Simulation summary

According to LDA, monoclinic iron niobium telluride (FeNbTe3) in P21/m has a net magnetic moment of 0.3 μB per atom.

At the r²SCAN level, the (11-20) surface of NiFe in R-3m (6.3 Å film) shows a net magnetic moment of 1.9 μB per atom.

At the GGA-PBE level, a (111)-oriented fcc cobalt surface (16.0 Å thick layer) shows a net magnetic moment of 1.7 μB per atom.

At the GGA-PBE level, tetragonal Co2Pd intermetallic in I4/mmm shows a net magnetic moment of 1.3 μB per atom.

According to GGA-PBEsol, a (001) surface slab of iron nickel oxide (Fe2NiO3) (approximately 13 Å thick, with Co on the outermost Fe sites) has a net magnetic moment of 1.5 μB per atom.

According to r²SCAN, a (0001)-oriented hexagonal vanadium disilicide surface (6.3 Å thick layer) has a net magnetic moment of 0.4 μB per atom.

According to PBE+rVV10L, tetragonal Ta2RuCo intermetallic in P4/mmm (remark: not the ground state) has a net magnetic moment of 0.4 μB per atom.

At the GGA-PBEsol level, the (001) surface of MnGe in P213 (7.0 Å film) shows a net magnetic moment of 1.1 μB per atom.